DFT results

When O on Se's site next to interstitial H in 2H-WSe2 (P63/mmc) (2H polytype, at the measured lattice, charge 0, C3v symmetry, local vibrational mode: the highest of 4, mainly a stretch of O-H) is calculated with DFT-r2SCAN, the mode kinetic energy fraction on the defect H is 0.94, the mode kinetic energy fraction on the defect O is 0.06 and the angle between the c axis and the displacement of the defect H atom is 0 deg.
When a nearest-neighbor C(O)–Ca(Zr) pair in monoclinic zirconia (P21/c) (charge -1, at a 3-fold site of O, C1 symmetry, local vibrational mode: the only one, mainly a stretch of O-C) is calculated with DFT-r2SCAN, the mode kinetic energy fraction on the defect C is 0.67 and the modal KE fraction (O neighbour, 1.44 Å from defect C) is 0.29.
When a nearest-neighbor B(Mg)–Li(Mg) pair in periclase (magnesium oxide) (charge 0, Cs symmetry, local vibrational mode: the 4th highest of 4) is calculated with DFT-r2SCAN, the mode kinetic energy fraction on the defect B is 0.56, the modal KE fraction (O neighbour, 1.43 Å from defect B) is 0.10, the mode kinetic energy fraction on O at 1.40 Å from the defect B atom (higher value of 2 such neighbors) is 0.07, the mode kinetic energy fraction on O at 1.40 Å from the defect B atom (lower value of 2 such neighbors) is 0.07 and the tilt of the defect B atom's oscillation direction away from ⟨111⟩ is 1 deg.
When a nearest-neighbor P(Si)–V(Si) pair in zircon (ZrSiO4) (charge 0, Cs symmetry, local vibrational mode: the highest of 2, mainly a stretch of O-O) is calculated with DFT-r2SCAN, the mode kinetic energy fraction on the defect O is 0.50, the mode kinetic energy fraction on O at 1.31 Å from the defect's O is 0.50 and the angle between the c axis and the displacement of the defect O atom is 89 deg.
We ran DFT-r2SCAN on a nearest-neighbor C(S)–V(S) pair in molybdenite (molybdenum disulfide) (P63/mmc) (2H polytype, at the measured lattice, charge 0, C3v symmetry, local vibrational mode: the 2nd highest of 2) and found that its mode kinetic energy fraction on the defect C is 0.71, its mode KE fraction on one Mo at 1.96 Å from defect C (max. of 3 values) is 0.07, its 2nd highest kinetic energy distribution (KED) fraction among the 3 molybdenum atoms 1.96 Å from the defect's carbon is 0.07, its fraction of the mode's kinetic energy on a Mo atom 1.96 Å from the defect's C atom (3rd largest fraction among 3 such atoms) is 0.07 and its angle between the c axis and the displacement of the defect C atom is 0 deg.
When a nearest-neighbor Zn(Ga)–H(i) pair in CuAu-type As2GaIn (In and Ga in alternate (001) planes (the real alloy is mostly random), charge 0, Cs symmetry, local vibrational mode: the highest of 3, mainly a stretch of As-H) is calculated with DFT-r2SCAN, the mode kinetic energy fraction on the defect H is 0.99 and the angle between the c axis and the displacement of the defect H atom is 51 deg.
We ran DFT-r2SCAN on a nearest-neighbor B(Ga)–Be(i) pair in wurtzite gallium nitride (charge +2, Cs symmetry, local vibrational mode: the 10th highest of 13, in a phonon gap) and found that its modal KE fraction (N neighbour, 1.56 Å from defect B) is 0.26, its mode kinetic energy fraction on the defect Be is 0.25, its modal KE fraction (N neighbour, 1.55 Å from defect B) is 0.22, its mode kinetic energy fraction on the defect B is 0.06, its mode KE fraction on one Ga (2.46 Å from defect Be) is 0.03 and its modal KE fraction (N neighbour, 1.46 Å from defect B) is 0.02.
We ran DFT-r2SCAN on Al on Zn's site next to Cu on Zn's site in wurtzite ZnO (P63mc) (charge +1, Cs symmetry, local vibrational mode: the 7th highest of 7, in a phonon gap) and found that its mode kinetic energy fraction on the defect Al is 0.29, its modal KE fraction (O neighbour, 1.80 Å from defect Al) is 0.13, its mode kinetic energy fraction on O at 1.79 Å from the defect Al atom (higher value of 2 such neighbors) is 0.09, its mode KE fraction on one nearby Zn is 0.07, its modal KE fraction (O neighbour, 1.77 Å from defect Al) is 0.07 and its mode kinetic energy fraction on O at 1.79 Å from the defect Al atom (lower value of 2 such neighbors) is 0.07.
We ran DFT-r2SCAN on a nearest-neighbor Mo(In)–O(i) pair in bixbyite indium oxide (charge +1, C1 symmetry, local vibrational mode: the 4th highest of 6, mostly of atoms other than the defect's O) and found that its mode KE fraction on one Mo (1.79 Å from defect O) is 0.03.
We ran DFT-r2SCAN on a nearest-neighbor Ga(Sn)–H(i) pair in cassiterite (tin dioxide) (charge 0, Cs symmetry, local vibrational mode: the 4th highest of 4, mostly of atoms other than the defect's H, in a phonon gap) and found that its modal KE fraction (O neighbour, 0.98 Å from defect H) is 0.53, its mode kinetic energy fraction on the larger contributor of 2 nearby O atoms is 0.09, its fraction of the mode's kinetic energy on a nearby O atom (smaller contribution of 2 such atoms) is 0.09 and its mode KE fraction on one nearby Ga is 0.03.
When Si on La's site next to Sr on La's site in hexagonal La2O3 (P-3m1) (charge 0, C1 but nearly Cs symmetry, local vibrational mode: the 3rd highest of 4, mainly a stretch of O-Si) is calculated with DFT-r2SCAN, the modal KE fraction (O neighbour, 1.67 Å from defect Si) is 0.64, the mode kinetic energy fraction on the defect Si is 0.21, the mode kinetic energy fraction on O at 1.65 Å from the defect Si atom (higher value of 2 such neighbors) is 0.06, the mode kinetic energy fraction on O at 1.65 Å from the defect Si atom (lower value of 2 such neighbors) is 0.05, the modal KE fraction (O neighbour, 1.66 Å from defect Si) is 0.04 and the angle between the c axis and the displacement of the defect Si atom is 6 deg.
We ran DFT-r2SCAN on Si on Y's site next to interstitial O in cubic Y2O3 (Ia-3) (charge -1, C1 symmetry, local vibrational mode: the 2nd highest of 5 found about its light atoms) and found that its mode kinetic energy fraction on the defect Si is 0.43, its mode kinetic energy fraction on O at 1.65 Å from the defect Si atom (higher value of 2 such neighbors) is 0.24, its modal KE fraction (O neighbour, 1.66 Å from defect Si) is 0.23, its mode kinetic energy fraction on O at 1.65 Å from the defect Si atom (lower value of 2 such neighbors) is 0.06 and its tilt of the defect Si atom's oscillation direction away from ⟨110⟩ is 15 deg.
When a nearest-neighbor O(As)–O(As) pair in ZB gallium arsenide (charge +2, C2v symmetry, local vibrational mode: the 4th highest of 6, shared by the defect's O and O) is calculated with DFT-r2SCAN, the modal KE fraction on the other defect O is 0.47, the fractional contribution of one of the defect's two oxygen atoms to the kinetic energy of the mode is 0.47 and the angular deviation from ⟨110⟩ of the motion of the other atom of the defect's oxygen pair is 0 deg.
When Mg on In's site next to O on P's site in zinc-blende InP (F-43m) (charge 0, C3v symmetry, local vibrational mode: the 2nd highest of 4, 2-fold degenerate, in a phonon gap) is calculated with DFT-r2SCAN, the mode kinetic energy fraction on the defect O is 0.51, the normalized kinetic energy distribution (KED) weight of the P atom contributing most to the mode out of 3 nearby is 0.04, the fraction of the mode's kinetic energy on a nearby P atom (2nd largest contribution among 3 such atoms) is 0.04, the mode KE fraction on one P at 2.60 Å from defect Mg (max. of 3 values) is 0.03, the fraction of the mode's kinetic energy on a nearby P atom (3rd largest contribution among 3 such atoms) is 0.03 and the 2nd highest kinetic energy distribution (KED) fraction among the 3 phosphorus atoms 2.60 Å from the defect's magnesium is 0.03.
When a nearest-neighbor C(B)–N(B) pair in h-boron nitride (at the measured lattice, charge -1, C1 symmetry, local vibrational mode: the only one, mainly a stretch of N-C) is calculated with DFT-r2SCAN (remark: the structure may be metastable in r2SCAN; may lie within the host's longitudinal optical band), the mode kinetic energy fraction on the defect C is 0.50, the modal KE fraction (N neighbour, 1.28 Å from defect C) is 0.33, the modal KE fraction (N neighbour, 1.42 Å from defect C) is 0.03 and the angle between the c axis and the displacement of the defect C atom is 78 deg.
We ran DFT-r2SCAN on a nearest-neighbor B(Si)–La(Hf) pair in hafnon (hafnium silicate) (charge -1, Cs symmetry, local vibrational mode: the highest of 2, in a phonon gap) and found that its mode kinetic energy fraction on the defect B is 0.72, its modal KE fraction (O neighbour, 1.49 Å from defect B) is 0.12, its modal KE fraction (O neighbour, 1.48 Å from defect B) is 0.08, its mode kinetic energy fraction on O at 1.46 Å from the defect B atom (higher value of 2 such neighbors) is 0.02, its mode kinetic energy fraction on O at 1.46 Å from the defect B atom (lower value of 2 such neighbors) is 0.02 and its angle between the c axis and the displacement of the defect B atom is 80 deg.
We ran DFT-r2SCAN on Be on Ga's site next to Ca on Ga's site in β-Ga2O3 (C2/m) (charge 0, at a 6-fold site of Ga and a 4-fold site of Ga, C1 symmetry, local vibrational mode: the highest of 2) and found that its mode kinetic energy fraction on the defect Be is 0.63, its modal KE fraction (O neighbour, 1.56 Å from defect Be) is 0.18 and its modal KE fraction (O neighbour, 1.58 Å from defect Be) is 0.06.
When a nearest-neighbor P(Te)–P(Te) pair in zinc blende cadmium telluride (charge +2, C1 symmetry, local vibrational mode: the highest of 7 found about its light atoms, shared by the defect's P and P) is calculated with DFT-r2SCAN, the modal KE fraction on the other defect P is 0.56, the fractional contribution of one of the defect's two phosphorus atoms to the kinetic energy of the mode is 0.44 and the angular deviation from ⟨111⟩ of the motion of the other atom of the defect's phosphorus pair is 21 deg.
We ran DFT-r2SCAN on a nearest-neighbor Mg(Ti)–H(i) pair in tetragonal strontium titanate (charge -1, Cs symmetry, local vibrational mode: the highest of 3, mainly a stretch of O-H) (remark: the perfect host has unstable modes in r2SCAN) and found that its mode kinetic energy fraction on the defect H is 0.94, its modal KE fraction (O neighbour, 0.97 Å from defect H) is 0.06 and its angle between the c axis and the displacement of the defect H atom is 79 deg.
When a nearest-neighbor Sn(C)–C(i) pair in diamond (carbon) (charge -1, Cs symmetry, local vibrational mode: the 3rd highest of 5 found about its light atoms, mostly of atoms other than the defect's C) is calculated with DFT-r2SCAN (remark: the defect has a further local mode, which wasn't calculated), the fraction of the mode's kinetic energy on one C atom 1.39 Å from the defect C atom is 0.43, the normalized kinetic energy distribution (KED) weight of the C atom contributing most to the mode out of 4 nearby is 0.25, the fraction of the mode's kinetic energy on a nearby C atom (2nd largest contribution among 4 such atoms) is 0.17, the fraction of the mode's kinetic energy on one C atom 1.32 Å from the defect C atom is 0.06, the fraction of the mode's kinetic energy on a nearby C atom (3rd largest contribution among 4 such atoms) is 0.02 and the normalized kinetic energy distribution (KED) weight of the C atom contributing 4th most to the mode out of 4 nearby is 0.02.
We ran DFT-r2SCAN on a nearest-neighbor V(O)–H(i) pair in wurtzite beryllium oxide (charge -3, C1 symmetry, local vibrational mode: the highest of 3, mainly a stretch of Be-H) and found that its mode kinetic energy fraction on the defect H is 0.93, its mode KE fraction on one Be (1.33 Å from defect H) is 0.06 and its angle between the c axis and the displacement of the defect H atom is 64 deg.
We ran DFT-r2SCAN on B on Si's site next to C on Si's site in 3C-SiC (F-43m) (3C polytype, charge +1, Cs symmetry, local vibrational mode: the highest of 6, mainly a stretch of C-C) (remark: the structure may be metastable in r2SCAN) and found that its mode kinetic energy fraction on the defect C is 0.53, its fraction of the mode's kinetic energy on one C atom 1.50 Å from the defect C atom is 0.40 and its tilt of the defect C atom's oscillation direction away from ⟨111⟩ is 24 deg.
We ran DFT-r2SCAN on B on Al's site next to Ca on Al's site in wurtzite AlN (P63mc) (charge 0, Cs symmetry, local vibrational mode: the 2nd highest of 2) (remark: may lie within the host's longitudinal optical band) and found that its mode kinetic energy fraction on the defect B is 0.49, its mode kinetic energy fraction on N at 1.55 Å from the defect B atom (higher value of 2 such neighbors) is 0.09, its mode kinetic energy fraction on N at 1.55 Å from the defect B atom (lower value of 2 such neighbors) is 0.09, its modal KE fraction (N neighbour, 1.44 Å from defect B) is 0.06 and its angle between the c axis and the displacement of the defect B atom is 90 deg.
We ran DFT-r2SCAN on a nearest-neighbor B(Ge)–P(Ge) pair in zinc blende GeSi (F-43m) (an ordered alloy, charge 0, Cs symmetry, local vibrational mode: the 6th highest of 10, mostly of atoms other than the defect's B and P, in a phonon gap) and found that its fraction of the mode's kinetic energy on a Si atom 2.10 Å from the defect's B atom (3rd largest fraction among 3 such atoms) is 0.03 and its mode kinetic energy fraction on the defect P is 0.02.